Computed values

crystal & symmetry & case & method & calculated minimum direct band gap [eV] \\
\hline
Li2BaTa2O7 & I4/mmm & - & HSE06@PBE & 4.391 \\
Ge2CO6 & C222 & - & HSE06@PBE & 5.169 \\
LiCa2BiTi4O12 & I4/mmm & at 4 GPa & B3LYP & 3.878 \\
Li2ZnTiH8 & P-1 & - & PBE0 & 3.139 \\